DFT results

Y2Bi3Te (P4/nmm), (001) surface
functional: r2SCAN+rVV10
workfunction: 5.1 eV

B2C2Y (I4/mcm, No. 140), (103) facet
functional: r²SCAN
workfunction: 3.0 eV

Sc2Os3Ge (R-3m), (0001) surface
functional: r²SCAN
workfunction: 3.3 eV

C2NNbTi2 (Immm, No. 71), (130) facet
functional: r²SCAN
workfunction: 3.4 eV

CdHg2 (Pnnm, No. 58), (101) facet
functional: r²SCAN
workfunction: 4.0 eV

AlHo2 (Pnma, No. 62), (210) facet
functional: r²SCAN
workfunction: 3.6 eV

B2GaTi2 (P-6m2, No. 187), (11-20) facet
functional: r²SCAN
workfunction: 3.7 eV

ScZrPd6 (P4/mmm), (111) surface
functional: r²SCAN
workfunction: 4.3 eV

Ta2W2B (Cmcm), (111) surface
functional: r²SCAN
workfunction: 4.8 eV

CaIn2NbTi2 (P4/mmm, No. 123), (001) facet
functional: r²SCAN
workfunction: 2.7 eV

Pt3Si2 (P21/m, No. 11), (100) facet
functional: r²SCAN
workfunction: 5.2 eV

AsFeTa (F-43m, No. 216), (110) facet, no spin
functional: r²SCAN
workfunction: 4.1 eV